First-principles data

At the r2SCAN meta-GGA level, strontium difluoride (No. 225) (fluorite-type structure, in tension along [111], other stresses relaxed) shows a bond distance r_Sr–F (bond with the largest elongation, ε_tensile = 0%) of 2.507 Å, a bond distance r_Sr–F (bond with the largest elongation, ε_tensile = 1%) of 2.524 Å, a bond distance r_Sr–F (bond with the largest elongation, ε_tensile = 2.5%) of 2.552 Å, a bond distance r_Sr–F (bond with the largest elongation, ε_tensile = 5%) of 2.604 Å, a bond distance r_Sr–F (bond with the largest elongation, ε_tensile = 7.5%) of 2.663 Å and a bond distance r_Sr–F (bond with the largest elongation, ε_tensile = 10%) of 2.727 Å.